First-principles data

formula & space group & theory & result \\
\hline
MgRuO4 & No. 13 & r²SCAN & distance to the convex hull 43 meV per atom; cohesive energy Ec 4.83 eV per atom; density ρ 4.89 g/cm^3 \\
Ho5Ir3 & P63/mcm & r²SCAN & spectral width of the indefinite-permittivity range 0.00 eV; mean ε2 over 800–2500 nm (interband only, no Drude term) 43 \\
AgPuF6 & No. 148 & r2SCAN+U & magnitude of ms(Pu) with SOC 2.65 μ_B; net spin moment μS from a spin-orbit calculation 2.85 μB per formula unit \\
CaGe5Br12 & No. 12 & r2SCAN+rVV10 & average electron effective mass 0.49 mₑ \\